Within DFT (r2SCAN), Ac2CuSbS5 in Cmc21 is found to have a nearest neighbours (Cu–S) of 2.33 Å, a nearest neighbours (Sb–S) of 2.51 Å and a nearest neighbours (Ac–S) of 2.98 Å. Within DFT (r2SCAN), V7Mo3Cr2 intermetallic in I4/mmm, tetragonal is found to have a nearest neighbours (V–Cr) of 2.57 Å, a nearest neighbours (V–Mo) of 2.59 Å and a nearest neighbours (V–V) of 2.63 Å. CsYBe2F8 in R32 was studied in DFT (r2SCAN), where its nearest neighbours (Be–F) equals 1.48 Å, its nearest neighbours (Y–F) equals 2.18 Å and its nearest neighbours (Cs–F) equals 3.06 Å. Within DFT (r2SCAN), Na2PbPuS4 in P2/m is found to have a nearest neighbours (Pu–S) of 2.67 Å, a nearest neighbours (Na–S) of 2.87 Å and a nearest neighbours (Pb–S) of 2.93 Å. the palladium indium arsenide Pd5InAs in P4/mmm, tetragonal was studied in DFT (r2SCAN), where its nearest neighbours (Pd–As) equals 2.50 Å and its nearest neighbours (Pd–In) equals 2.84 Å. ZrMnNi6 intermetallic in P4/mmm, tetragonal was studied in DFT (r2SCAN), where its nearest neighbours (Mn–Ni) equals 2.51 Å, its nearest neighbours (Ni–Ni) equals 2.51 Å and its nearest neighbours (Zr–Ni) equals 2.58 Å. Within DFT (r2SCAN), TaVWMo3 intermetallic in P2_1/m, monoclinic is found to have a nearest neighbours (Mo–Mo) of 2.65 Å, a nearest neighbours (V–Mo) of 2.67 Å, a nearest neighbours (W–W) of 2.69 Å and a nearest neighbours (Ta–W) of 2.74 Å. Sr2PdIn7 intermetallic in P-4m2, tetragonal was studied in DFT (r2SCAN), where its nearest neighbours (In–In) equals 2.80 Å, its nearest neighbours (Pd–In) equals 2.80 Å and its nearest neighbours (Sr–In) equals 3.61 Å. Co2ZrSn intermetallic in P6_3/mmc, hexagonal was studied in DFT (r2SCAN), where its nearest neighbours (Co–Co) equals 2.37 Å, its nearest neighbours (Co–Sn) equals 2.62 Å and its nearest neighbours (Co–Zr) equals 2.75 Å. Within r²SCAN+U, the lithium nickel neptunium oxide Li2NiNpO6 in P1, triclinic is found to have a nearest neighbours (Ni–O) of 1.88 Å, a nearest neighbours (Np–O) of 1.91 Å and a nearest neighbours (Li–O) of 1.96 Å. Within DFT (r2SCAN), PuCm2O6 in P-3m1, trigonal is found to have a nearest neighbours (Pu–O) of 2.11 Å and a nearest neighbours (Cm–O) of 2.35 Å. Within DFT (r2SCAN), Sc5Ag4Ga intermetallic in P4/mmm, tetragonal is found to have a nearest neighbours (Sc–Ga) of 2.91 Å and a nearest neighbours (Sc–Ag) of 2.94 Å.